{"compound": "NaSO2", "space_group": "P2/c", "method": "r2SCAN shifted to the HSE06 gap", "Abbe value": 11}
{"compound": "ZnIn2SnF6", "space_group": "R-3", "method": "r2SCAN shifted to the HSE06 gap", "Abbe value": 5.1}
{"compound": "C16H16N4O", "space_group": "P-1", "method": "r2SCAN+rVV10 shifted to the HSE06 gap", "Abbe value": 8.5}
{"compound": "C14H18Br2N2S2", "space_group": "P-1", "method": "r2SCAN+rVV10 shifted to the HSE06 gap", "Abbe value": 8.3}
{"compound": "C14H16N2O8Zn", "space_group": "P-1", "method": "r2SCAN+rVV10 shifted to the HSE06 gap", "Abbe value": 8.0}
{"compound": "RbSeO2Cl", "space_group": "P21/m", "method": "r2SCAN shifted to the HSE06 gap", "Abbe value": 7.6}
{"compound": "C22H26O4", "space_group": "P-1", "method": "r2SCAN+rVV10 shifted to the HSE06 gap", "Abbe value": 12}
{"compound": "C12H10BrN3O2S", "space_group": "P-1", "method": "r2SCAN+rVV10 shifted to the HSE06 gap", "Abbe value": 4.5}
{"compound": "AlNa3F7", "space_group": "P-1", "method": "r2SCAN shifted to the HSE06 gap", "Abbe value": 7.7}
{"compound": "C13H8Br2INO", "space_group": "P-1", "method": "r2SCAN+rVV10 shifted to the HSE06 gap", "Abbe value": 4.6}
{"compound": "AuRbC2", "space_group": "P4/mmm", "method": "r2SCAN shifted to the HSE06 gap", "Abbe value": 9.4}
{"compound": "Cu2SrBaO4", "space_group": "Amm2", "method": "r2SCAN shifted to the HSE06 gap", "Abbe value": 9.0}